Simulation summary

ScAlGa (space group Cmcm) by WC => formation energy per atom -0.52 eV/atom
MoWGe2Si2 (space group C2/m) by PBEsol+SOC (remark: doubtful: it includes the strain energy of another functional's geometry) => formation energy per atom -0.29 eV/atom
LiMgHgAs (space group F-43m) by r2SCAN meta-GGA => formation energy per atom -0.44 eV/atom
ordered Sn0.4Ge0.2Si0.4 (space group R-3m) by TPSS (remark: doubtful: it includes the strain energy of another functional's geometry) => formation energy per atom 0.16 eV/atom
Zn4SSeTe2 (space group I-42m) by MS2 (remark: doubtful: it includes the strain energy of another functional's geometry) => formation energy per atom -0.52 eV/atom
K2SrGeCl6 (space group R3) by r2SCAN meta-GGA => formation energy per atom -1.99 eV/atom
ordered Ba0.25Sr0.75O (space group P63/mmc) by r2SCAN meta-GGA => formation energy per atom -2.86 eV/atom
LiTiPtGa (space group F-43m) by RPA@r2SCAN => formation energy per atom -0.82 eV/atom
NaBC (space group P-6m2) by GGA-PBEsol => formation energy per atom -0.02 eV/atom
RhAl3 (space group Pmmn) by MS-B86bl (remark: doubtful: it includes the strain energy of another functional's geometry) => formation energy per atom -0.61 eV/atom
Sc2RuIr (space group Fm-3m) by TPSS => formation energy per atom -0.81 eV/atom
Sc4Au6LiCu (space group I4mm) by r2SCAN meta-GGA => formation energy per atom -0.75 eV/atom
Ba2TiSnS6 (space group Fm-3m) by MACE-MPA-0 (machine-learned potential) => formation energy per atom -1.25 eV/atom
MgTi2Rh3 (space group P4/mmm) by r2SCAN meta-GGA => formation energy per atom -0.83 eV/atom
MgNiTh2N4 (space group Pmm2) by r2SCAN meta-GGA => formation energy per atom -1.09 eV/atom
Ag3BiSe4 (space group C2/m) by GAM => formation energy per atom -0.02 eV/atom